DFT results

PBE0-D3(BJ)//ωB97X-D3(BJ) predicts that the gas-phase ligand-exchange reaction Si(CH₂CH₃)₃(CH₃) + Zn(C₂H₅)₂ → Si(CH₂CH₃)₄ + Zn(C₂H₅)(CH₃) (remark: not checked against measurements) has a heat of reaction ΔH at 298 K of -10.0 kJ mol⁻¹.
PBE0-D3(BJ)//ωB97X-D3(BJ) gives the abstraction reaction SnCl₂ + SiCl₃ → SnCl + SiCl₄ in the gas phase a heat of reaction ΔH at 298 K of -49.0 kJ mol⁻¹.
ωB97M-V//ωB97X-D3(BJ) predicts that the abstraction reaction IrCl(CO)₃ + SiH₃ → Ir(CO)₃ + SiH₃Cl in the gas phase (remark: this method missed its lab check on transition metals' reaction enthalpies; strong spin-orbit coupling is left out) has a heat of reaction ΔH at 298 K of -70.5 kJ mol⁻¹, a Gibbs free energy of reaction at 100 °C and 1 bar of -73.9 kJ mol⁻¹, a Gibbs free energy of reaction at 200 °C and 1 bar of -75.0 kJ mol⁻¹, a Gibbs free energy of reaction at 300 °C and 1 bar of -76.1 kJ mol⁻¹ and a Gibbs free energy of reaction at 400 °C and 1 bar of -77.1 kJ mol⁻¹.
PBE0-D3(BJ)//ωB97X-D3(BJ) predicts that Cu(Me-amd) + CH₃ → Cu(CH₃NC(CH₃)NCH₂) + CH₄ in the gas phase (Me-amd: N,N'-dimethylacetamidinate) (remark: the same calculation in ωB97M-V missed its lab check on transition metals' reaction enthalpies) has a heat of reaction ΔH at 298 K of -114.8 kJ mol⁻¹.